Te2Se (space group P63mc), (11-20) surface, ending in Te2Se over Te2Se by r2SCAN+rVV10 -> outward shift δz of outer Se atoms with respect to mid-slab -0.23 Å
monoclinic AlScLa2S6(10-1) (space group #14), outermost layer S, subsurface S and S by r²SCAN -> outward shift δz of outer S atoms with respect to mid-slab -0.10 Å
Ti2In5 (space group P4/mbm), (310) surface, ending in In over Ti by r²SCAN -> outward shift δz of outer In atoms with respect to mid-slab 0.17 Å
monoclinic Ti2La5O12(11-2) (space group #12), outermost layer O, subsurface TiO4, O and 5 La by r²SCAN -> outward shift δz of outer O atoms with respect to mid-slab -0.11 Å
TlCu2S2 (space group I4/mmm), (101) surface, ending in S over Cu by r²SCAN -> outward shift δz of outer S atoms with respect to mid-slab 0.11 Å
cubic Cr2GeS4(110) (space group #227), outermost layer half a plane of Cr, subsurface S by r²SCAN -> outward shift δz of outer Cr atoms with respect to mid-slab -0.57 Å
hexagonal In4Pt3Sr2(10-10) (space group #189), outermost layer PtIn, subsurface Sr by r²SCAN -> outward shift δz of outer In atoms with respect to mid-slab -0.09 Å, outward shift δz of outer Pt atoms with respect to mid-slab -0.30 Å
cubic Rh6Ti2B(110) (space group #225), outermost layer 2 Rh, subsurface Ti2Rh2B by r²SCAN -> outward shift δz of outer Rh atoms with respect to mid-slab -0.14 Å
monoclinic Ca5As4P4(110) (space group #12), outermost layer half a plane of Ca, subsurface As by r²SCAN -> outward shift δz of outer Ca atoms with respect to mid-slab -0.32 Å
SrGa2 (space group P6/mmm), (0001) surface, ending in half a plane of Sr over 2 Ga by r²SCAN -> outward shift δz of outer Sr atoms with respect to mid-slab -0.45 Å
monoclinic BaMnPO4F2(010) (space group #14), outermost layer O, subsurface Ba by r2SCAN+U -> outward shift δz of outer O atoms with respect to mid-slab -0.05 Å
tetragonal PtSe(101) (space group #131), outermost layer Se, subsurface 2 Pt by r²SCAN -> outward shift δz of outer Se atoms with respect to mid-slab -0.12 Å
cubic Pb2ScTaO6 (space group Fm-3m), (110) surface, ending in half a plane of O over Pb2ScTaO2 by r²SCAN -> outward shift δz of outer O atoms with respect to mid-slab -0.13 Å
monoclinic TiY4O4Se4(20-1) (space group #12), outermost layer Se, subsurface Y by r²SCAN -> outward shift δz of outer Se atoms with respect to mid-slab 0.00 Å
Tb2Mo3Si4 (space group P21/c), (100) surface, ending in Si over Tb by r²SCAN -> outward shift δz of outer Si atoms with respect to mid-slab -0.03 Å
DyCl3 (space group Cmcm), (021) surface, ending in Cl over Dy by r2SCAN+rVV10 -> outward shift δz of outer Cl atoms with respect to mid-slab -0.02 Å
orthorhombic Cr4Zr2Si5(010) (space group #72), outermost layer Si, subsurface Cr by r²SCAN -> outward shift δz of outer Si atoms with respect to mid-slab -0.01 Å
NaPrTiO4 (space group P4/nmm), (100) surface, ending in NaPrTiO4 over NaPrTiO4 by r²SCAN -> outward shift δz of outer Na atoms with respect to mid-slab -0.28 Å, outward shift δz of outer Pr atoms with respect to mid-slab -0.23 Å, outward shift δz of outer Ti atoms with respect to mid-slab -0.05 Å
Heusler AlHfNi2(111) (space group #225), outermost layer half a plane of Al, subsurface Ni by r²SCAN -> outward shift δz of outer Al atoms with respect to mid-slab -0.20 Å
orthorhombic Y4BaS6(100) (space group #63), outermost layer Y4BaS6, subsurface Y4BaS6 by r²SCAN -> outward shift δz of outer Ba atoms with respect to mid-slab 0.04 Å, outward shift δz of outer Y atoms with respect to mid-slab -0.30 Å
hexagonal GST-124(10-110) (space group #166), outermost layer Te, subsurface Sb by r2SCAN+rVV10 -> outward shift δz of outer Te atoms with respect to mid-slab -0.08 Å
La5Sn3 (space group P63/mcm), (10-10) surface, ending in Sn over La by r²SCAN -> outward shift δz of outer Sn atoms with respect to mid-slab -0.10 Å
monoclinic HfTe3 (hafnium tritelluride) (space group #11), (10-1) face, outermost layer Te, subsurface 2 Te by r2SCAN+rVV10 -> outward shift δz of outer Te atoms with respect to mid-slab -0.03 Å
fluorite-type cobalt disilicide(100), outermost layer half a plane of Co, subsurface 2 Si by r²SCAN -> outward shift δz of outer Co atoms with respect to mid-slab -0.16 Å